{"compound": "Ba₃Sr₃Te₂Se₄", "space_group": "C2, no. 5", "method": "LAK", "remark": "doubtful: it includes the strain energy of another functional's geometry", "E_form [eV per atom]": -2.15}
{"compound": "ZrMnAu₄", "space_group": "C2/m, no. 12", "method": "DFT-r2SCAN", "lowest ω_opt(Γ) (< 0 if imaginary) [cm-1]": 64.58}
{"compound": "ZrVW₄", "space_group": "F4̄3m, no. 216", "system": "in the ZrNbW₄ lattice", "method": "DFT-HSE06", "computed bandgap [eV]": 0.00}
{"compound": "Ba₂InPO₆", "space_group": "Fm3̄m, no. 225", "method": "DFT-PBEsol", "remark": "doubtful", "static dielectric constant ε_0": 20.5}
{"compound": "ScZrRuCo", "space_group": "F-43m", "system": "on the lattice of ScZrRuIr", "method": "r2SCAN+SOC", "highest spin magnetic moment among all atomic sites [μ_B]": 1.308, "maximum absolute m_orb over all atomic sites [μ_B]": 0.043}
{"compound": "Al₄S₄TeSe", "space_group": "Cm, no. 8", "method": "HSEsol", "computed bandgap [eV]": 1.57}
{"compound": "Rb₃LaI₆", "space_group": "C2/m, no. 12", "method": "DFT-r2SCAN", "average electronic part of the relative permittivity": 2.905, "directionally averaged long-wavelength refractive index": 1.704}
{"compound": "LaCd5", "space_group": "P6/mmm", "system": "on the lattice of LaAg5", "method": "DFT (LDA)", "computed bandgap [eV]": 0.00}
{"compound": "LaTi₂CoIr", "space_group": "Cmcm, no. 63", "method": "DFT-PBEsol", "cell volume per atom [A^3/atom]": 18.3}
{"compound": "BaIrGa₂", "space_group": "R3̄m, no. 166", "method": "HSE12s", "N(E) within ~0.2 eV of E_F [states/eV per atom]": 0.604, "average Fermi velocity [10⁵ m/s]": 5.420}
{"compound": "Zn₃SeTe₂", "space_group": "P6₃mc, no. 186", "method": "DFT-HSE06", "remark": "doubtful: it includes the strain energy of another functional's geometry", "E_form [eV per atom]": -0.67}
{"compound": "MnGaGe", "space_group": "P4/nmm", "system": "-3.6% biaxial strain in the (100) plane, other dimensions held", "method": "DFT-r2SCAN", "mean nearest-neighbour distance [Å]": 2.442, "distance from gallium to the closest atom in its first coordination shell [Å]": 2.407, "maximum first-shell bond length around gallium [Å]": 2.789}